Calculated properties

transition-state theory on PBEsol with r²SCAN+rVV10's prefactor predicts that the Ti monomer at an A step (square microfacet) on Re(0001) (remark: the same calculation in r2SCAN+rVV10 missed its lab check on barriers; only a scale, as the barrier is under 3 kT) has a rate per path of hopping on the terrace (250 °C) of 1.2e+11 s⁻¹ and a rate per path of hopping on the terrace (400 °C) of 2.3e+11 s⁻¹.
CCSD(T)//ωB97X-D3(BJ) gives the gas-phase ion-pair formation e⁻ + SeCl(NiPr2) → Se(NiPr2)⁺ + Cl⁻ + e⁻ (remark: not checked against measurements) a thermochemical threshold energy at 0 K of 6.17 eV.
transition-state theory on r²SCAN+rVV10 gives an Os monomer on Cu(111) (remark: this method missed its lab check on barriers; only a scale, as the barrier is under 3 kT) a rate per path of hopping in the easiest direction (25 °C) of 5.2e+11 s⁻¹, a rate per path of hopping in the easiest direction (100 °C) of 6.4e+11 s⁻¹, a rate per path of hopping in the easiest direction (250 °C) of 8.1e+11 s⁻¹ and a rate per path of hopping in the easiest direction (400 °C) of 9.2e+11 s⁻¹.
PBEsol on HSE06 geometries predicts that Ta on Zr's site in monoclinic ZrO2 (space group P21/c) (charge 0, spin 1/2, about C1 symmetry, nucleus: Zr with 7 O at 2.05 to 2.28 Å, 3.44 Å from the atom with the most spin) (remark: hardly checked against measurements for such a metal; the isotropic part is numerically unsure by about 3 MHz; the isotropic part lacks core polarization) has an isotropic ⁹¹Zr hyperfine coupling a of -13.1 MHz.
HSE06 predicts that the Ti interstitial (Ti_i) in luzonite-type Ga0.75Al0.25As (atomically ordered alloy) has a distance from the Ti atom to its nearest neighbour, Ga (charge +2) of 2.67 Å and a distance from the Ti atom to its nearest neighbour, Ga (charge +1) of 2.62 Å.
r²SCAN gives a pair made of a La atom occupying a Hf lattice site and a B atom occupying a Si lattice site (La_Hf–B_Si) in hafnon (HfSiO4) (global-minimum configuration found for each charge state) (remark: not checked against measurements) a relaxation volume (charge -1, Fermi level at the valence band top) of 10.8 Å³ and a relaxation volume (charge -1, Fermi level at the conduction band bottom) of 6.9 Å³.
rev-vdW-DF2 gives the band of the umbrella of CH3 bonded to C (2 modes per cell) at the reacting site after the step Ru(dmbd)(CO)3 → Ru(dmbd)(CO)2* + CO (dmbd = 2,3-dimethylbutadiene) on (0001)-oriented α-Al2O3 with a hydroxylated surface (15.3 bridging OH sites/nm²) (lateral cell size 1.4 nm²) (remark: such values missed their lab check in r2SCAN+rVV10; the product may have lower forms) a harmonic wavenumber (intensity-weighted mean) of 1365 cm-1.
r²SCAN-D4//ωB97X-D3(BJ) predicts that the reactant complex of the gas-phase protolysis ScCp2Cl + HCOOH → Sc(HCOO)Cp2 + HCl (spin multiplicity 1) (remark: not checked against measurements) has an enthalpy at 298 K relative to the separated reactants of -114.7 kJ/mol.